Calculated properties

We ran r2SCAN+rVV10 on Sr2Mg12Mn4Rh9Pd8 (P-3m1) (orbitals: Mg Mn Pd Rh Sr) and found that its depth of a free layer's highest filled level below the vacuum's is 2.63 eV, its step in the vacuum level across a free layer is 0.00 eV, its calculated excess of a free layer's band gap over the crystal's is 0.00 eV, its net moment of a free layer is 0 μB per nm² and its exfoliation energy is 35.7 meV/Å².
We ran r2SCAN+rVV10 on K3Au (Cmcm) (orbitals: Au K) and found that its depth of a free layer's highest filled level below the vacuum's is 2.55 eV, its step in the vacuum level across a free layer is 0.00 eV, its calculated excess of a free layer's band gap over the crystal's is 0.00 eV, its net moment of a free layer is 3.8 μB per nm² and its exfoliation energy is 24.7 meV/Å².
When YCI (P21/c) is calculated with rev-vdW-DF2, the depth of a free layer's highest filled level below the vacuum's is 4.56 eV, the step in the vacuum level across a free layer is 0.00 eV, the calculated excess of a free layer's band gap over the crystal's is 0.00 eV and the net moment of a free layer is 0 μB per nm².
When AlSi12C12NH (P-3m1) is calculated with r2SCAN+rVV10, the depth of a free layer's highest filled level below the vacuum's is 1.62 eV, the calculated excess of a free layer's least direct gap over its band gap is 0.82 eV and the calculated excess of a free layer's band gap over the crystal's is 0.08 eV.
We ran vdW-DF3-opt2 on Sr6Pb12(OH)4S15Br2 (C2/m) and found that its depth of a free layer's highest filled level below the vacuum's is 3.85 eV, its step in the vacuum level across a free layer is 0.00 eV, its calculated excess of a free layer's band gap over the crystal's is 0.04 eV, its net moment of a free layer is 0 μB per nm² and its exfoliation energy is 18.3 meV/Å².